First-principles data

TiNiGe (P31m), neutral vacancy on the Ge sublattice (V<sub>Ge</sub>) (next to 3 Ni and 6 Ti), 27-atom host supercell, chemical potentials taken from the elemental phases
functional: DFT-r2SCAN
ΔE<sub>f</sub>: 3.48 eV

Tl<sub>2</sub>ZnSnSe<sub>4</sub> (I-42m)
functional: BEEF-vdW
effective mass of electrons: 0.39 m_0

ZrTi<sub>2</sub>SnS<sub>8</sub> (P2/m), neutral Sn self-interstitial (Sn<sub>i</sub>), 24-atom host supercell, chemical potentials taken from the elemental phases
functional: MACE-MPA-0+D3(BJ) (machine-learned potential)
ΔE<sub>f</sub>: -0.20 eV

SrBi2O6 (P-31m), Cu substituting for Bi, 1 in 6
functional: DFT-HSE06
remark: doubtful
ΔE<sub>sub</sub>: 4.93 eV

Hf<sub>2</sub>Zr<sub>2</sub>SnS<sub>10</sub> (C2/m), 2D slab, 1-layer slab
functional: rVV10
cleaving energy: 0.36 J/m^2

Hf<sub>3</sub>TaAl<sub>2</sub>C<sub>2</sub> (P3m1), neutral vacancy on the Hf sublattice (V<sub>Hf</sub>) (site 1 of 3), 32-atom supercell
functional: DFT-HSE06
near-Fermi-level density of states (DOS, window half-width ≈ 0.4 eV): 0.264 states/eV per atom

Rb<sub>2</sub>KCu<sub>3</sub>As<sub>2</sub> (R-3m), neutral vacancy on the Rb sublattice (V<sub>Rb</sub>), 32-atom supercell
functional: DFT-r2SCAN
mean radial displacement of the defect's first coordination shell (positive outward): -0.160 Å
maximum host-atom displacement Δr<sub>max</sub>: 1.056 Å

Ta<sub>3</sub>Au (110) surface (P4/mmm), 9.5 Å thick
functional: DFT-r2SCAN
average nearest-neighbor distance ⟨d<sub>NN</sub>⟩: 2.751 Å
vertical distance between the film's topmost and bottommost nuclei: 7.279 Å
minimum nearest-neighbour distance: 2.685 Å